Simulation summary

crystal & space group & case & functional & remark & result \\
\hline
trigonal Ga8Mn4MoTa11C8 & P3m1 & - & PBEsol & - & near-Fermi-level density of states (DOS, window half-width ≈ 0.4 eV) 0.477 states/eV per atom; spin polarization near the Fermi level -3.82 %; highest spin moment of any atom 1.124 μ_B \\
Cu3Al & P63/mmc & neutral Cu vacancy, 24-atom cell & PBEsol & doubtful & near-Fermi-level density of states (DOS, window half-width ≈ 0.4 eV) 0.319 states/eV per atom \\
HfPd3Ga2 & P-3m1 & - & HSE06 & - & near-Fermi-level density of states (DOS, window half-width ≈ 0.4 eV) 0.345 states/eV per atom \\
Pt7PdGe3Si5 & Pm & neutral Pt vacancy (next to 4 Ge, 4 Pt and 2 Si), 32-atom cell & HSE06 & - & near-Fermi-level density of states (DOS, window half-width ≈ 0.4 eV) 0.206 states/eV per atom \\
tetragonal Sn3Pd12Ti & P4/mmm & - & r²SCAN & - & near-Fermi-level density of states (DOS, window half-width ≈ 0.4 eV) 0.285 states/eV per atom \\
triclinic W3TaS5Se3 & P1 & antimony-for-selenium substitution (site 3 of 3), substituted fraction x = 1/6 & GAM & - & near-Fermi-level density of states (DOS, window half-width ≈ 0.4 eV) 0.412 states/eV per atom \\
cubic Ir3Ba2O9 & I23 & lanthanum-for-barium substitution, substituted fraction x = 1/4 & BEEF-vdW & - & near-Fermi-level density of states (DOS, window half-width ≈ 0.4 eV) 0.670 states/eV per atom \\
orthorhombic NiMnGe & Pnma & neutral nickel vacancy, 24 atoms/cell & r²SCAN & - & near-Fermi-level density of states (DOS, window half-width ≈ 0.4 eV) 0.460 states/eV per atom; spin polarization near the Fermi level -13.57 %; total magnetization of the cell 26.84 μ_B; highest spin moment of any atom 3.760 μ_B \\
trigonal ordered MoVS3.5Te0.5 & P3m1 & neutral sulfur vacancy (site 6 of 7), 36 atoms/cell & rVV10 & - & near-Fermi-level density of states (DOS, window half-width ≈ 0.4 eV) 0.391 states/eV per atom; spin polarization near the Fermi level -6.99 %; total magnetization of the cell 3.716 μ_B; highest spin moment of any atom 0.698 μ_B \\
hexagonal PtY2Si3 & P6/mmm & zinc-for-silicon substitution, substituted fraction x = 1/12 & PBEsol & - & near-Fermi-level density of states (DOS, window half-width ≈ 0.4 eV) 0.376 states/eV per atom \\
tetragonal ZnPt5As & P4/mmm & - & MS0 & - & near-Fermi-level density of states (DOS, window half-width ≈ 0.4 eV) 0.446 states/eV per atom \\
tetragonal CoSi4 & I4/mmm & - & AM05 & - & near-Fermi-level density of states (DOS, window half-width ≈ 0.4 eV) 0.278 states/eV per atom \\
tetragonal Al2ZnLaSi & I4mm & neutral lanthanum vacancy, 25 atoms/cell & r²SCAN & - & near-Fermi-level density of states (DOS, window half-width ≈ 0.4 eV) 0.391 states/eV per atom \\
monoclinic Al3V2 & C2/m & germanium-for-aluminum substitution (14-fold site), with 16.7% germanium & r²SCAN & doubtful: the average over energy may be far from the value at the Fermi level itself, and can even change the other way & near-Fermi-level density of states (DOS, window half-width ≈ 0.4 eV) 0.451 states/eV per atom \\
rhombohedral Mo7Ti & R-3m & neutral titanium on the molybdenum site (site 2 of 3), 32 atoms/cell & r2SCAN+rVV10 & - & near-Fermi-level density of states (DOS, window half-width ≈ 0.4 eV) 0.558 states/eV per atom \\
hexagonal Ag2Au & P-62m & lithium-for-gold substitution (site 1 of 2), substituted fraction x = 1/9 & r2SCAN-L & - & near-Fermi-level density of states (DOS, window half-width ≈ 0.4 eV) 0.266 states/eV per atom \\
orthorhombic Zr3GeN & Cmcm & molybdenum-for-zirconium substitution (14-fold site), substituted fraction x = 1/18 & r2SCAN+SOC & - & near-Fermi-level density of states (DOS, window half-width ≈ 0.4 eV) 0.422 states/eV per atom \\
tetragonal NbCs2Br2I4 & I4/mmm & neutral bromine self-interstitial, 36 atoms/cell & r²SCAN & - & near-Fermi-level density of states (DOS, window half-width ≈ 0.4 eV) 0.692 states/eV per atom \\
hexagonal Pb3NiY5 & P6_3/mcm & neutral yttrium on the nickel site, 36 atoms/cell & HSE06 & - & near-Fermi-level density of states (DOS, window half-width ≈ 0.4 eV) 0.606 states/eV per atom \\
rhombohedral MoNb4HfN6 & R3 & tungsten-for-hafnium substitution, substituted fraction x = 1/4 & r2SCAN+SOC & - & near-Fermi-level density of states (DOS, window half-width ≈ 0.4 eV) 0.146 states/eV per atom \\
orthorhombic Sn5Ag & Fmmm & - & LDA & - & near-Fermi-level density of states (DOS, window half-width ≈ 0.4 eV) 0.451 states/eV per atom \\
orthorhombic Al5AsTe3Se & Imm2 & - & PBEsol & - & near-Fermi-level density of states (DOS, window half-width ≈ 0.4 eV) 0.335 states/eV per atom; highest Γ-point phonon frequency of the simulation cell 270.8 1/cm \\
La5Ir2O12 & C2/m & neutral O vacancy (site 1 of 4), 38-atom cell & r²SCAN & doubtful: the average over energy may be far from the value at the Fermi level itself, and can even change the other way & near-Fermi-level density of states (DOS, window half-width ≈ 0.4 eV) 0.394 states/eV per atom \\
ScNiZn4 & Pmma & - & OFR2 & - & near-Fermi-level density of states (DOS, window half-width ≈ 0.4 eV) 0.484 states/eV per atom \\